DFT results

AlMe3 adsorbed on bare α-MoO3(010), coverage 0.77 per nm², intact
functional: RPBE-D3//r2SCAN+rVV10
remark: not checked against measurements; the gap nearly closes, so it's sensitive to the cell and method; at best metastable, as a reacted form is lower in r2SCAN+rVV10
adsorption energy with respect to half a free trimethylaluminium dimer: -0.30 eV

gaseous SnF(NH2), name: amidofluorotin
functional: ωB97M-V//ωB97X-D3(BJ)
remark: not checked against measurements
IP_vert: 9.86 eV
IP_ad: 9.06 eV
EA_vert: 0.22 eV
electron affinity (adiabatic): 0.54 eV
vertical detachment energy (VDE) of the anion: 1.06 eV